Calculated properties

Formula & Space group & Case & Method & Remark & ²⁹Si isotropic hf coupling (A_xx + A_yy + A_zz)/3 [MHz] & b(²⁹Si) (A∥ = a + 2b) [MHz] \\
\hline
c-silicon & - & Ir_{i}, charge 0, spin 1/2, about Cs symmetry, nucleus: Si with 4 Si at 2.33 to 2.37 Å, 2.33 Å from the atom with the most spin & DD-PBE0 on HSE06 geometries & the isotropic part lacks core polarization & 8.00 & 0.46 \\
4H-silicon carbide & - & Cl_{C}, 4H polytype, charge +2, spin 1/2, on the hexagonal site of C, about Cs symmetry, nucleus: Si with 3 C at 1.83 Å, 1 Cl at 2.50 Å and 3 Si at 2.62 to 2.63 Å, with the most spin & PBEsol on HSE06 geometries & the isotropic part lacks core polarization & -91.4 & -36.7 \\
β-silicon nitride & P6_3/m & Y_{Si}, charge -2, spin 1/2, about Cs symmetry, nucleus: Si with 4 N at 1.65 to 1.81 Å, 2.9 Å from the atom with the most spin, mean of 2 alike & HSE06 & this charge is never the stable one; the isotropic part lacks core polarization & -8.54 & -12.1 \\
alpha-quartz silica & - & Zn_{Si}, charge -1, spin 1/2, about C2 symmetry, nucleus: Si with 4 O at 1.58 to 1.63 Å, 1.58 Å from the atom with the most spin, mean of 2 alike & r²SCAN on HSE06 geometries & the isotropic part lacks core polarization & 10.9 & -0.65 \\
zinc-blende SiGe & - & Ge_{i}, an ordered alloy, charge +1, spin 1/2, about Cs symmetry, nucleus: Si with 4 Ge at 2.42 to 2.44 Å, 2.84 Å from the atom with the most spin & r²SCAN on HSE06 geometries & this charge is never the stable one; the isotropic part lacks core polarization & -60.1 & 0.87 \\
sinoite (disilicon dinitride oxide) & - & V_{Si}–O_{N} pair, charge -2, spin 1/2, about C1 symmetry, nucleus: Si with 1 O at 1.63 Å and 3 N at 1.66 to 1.73 Å, 1.66 Å from the atom with the most spin & r²SCAN on HSE06 geometries & the isotropic part lacks core polarization & 26.5 & -1.68 \\
zircon-type hafnium silicate & - & H_{i}–N_{O} pair, charge -1, spin 1/2, about C1 symmetry, nucleus: Si with 4 O at 1.61 to 1.63 Å, 3.68 Å from the atom with the most spin & PBEsol on HSE06 geometries & this charge is never the stable one; not a gapped ground state in this method; the isotropic part lacks core polarization & -1.65 & -1.06 \\